Simulation summary

- TaSi (Immm, No. 71): DFT-r2SCAN (remark: metallic, and in good metals electrons carry most of the heat) electronic thermal conductivity by Wiedemann Franz at 300 K (PBEsol) 25 W/(m K), bulk over shear modulus 1.68, longitudinal sound speed 5.67 km/s, transverse sound speed 3.27 km/s, mean sound speed 3.63 km/s, Debye temperature 425 K, minimum lattice thermal conductivity 1.1 W/(m K)
- Mg3Rh3In (R-3m, No. 166): DFT-r2SCAN (remark: metallic, and in good metals electrons carry most of the heat) electronic thermal conductivity by Wiedemann Franz at 300 K 72 W/(m K), bulk over shear modulus 1.83, longitudinal sound speed 5.35 km/s, transverse sound speed 3.01 km/s, mean sound speed 3.35 km/s, Debye temperature 386 K, minimum lattice thermal conductivity 0.95 W/(m K)
- V3S (I-42m): DFT-r2SCAN (remark: metallic, and in good metals electrons carry most of the heat) electronic thermal conductivity by Wiedemann Franz at 300 K 3.9 W/(m K), bulk over shear modulus 2.06, longitudinal sound speed 7.55 km/s, transverse sound speed 4.10 km/s, mean sound speed 4.58 km/s, Debye temperature 587 K, minimum lattice thermal conductivity 1.6 W/(m K)
- Ir2TiIn (I4/mmm, No. 139): DFT-r2SCAN (remark: metallic, and in good metals electrons carry most of the heat) electronic thermal conductivity by Wiedemann Franz at 300 K 62 W/(m K), bulk over shear modulus 2.23, longitudinal sound speed 5.03 km/s, transverse sound speed 2.66 km/s, mean sound speed 2.98 km/s, Debye temperature 354 K, minimum lattice thermal conductivity 0.92 W/(m K)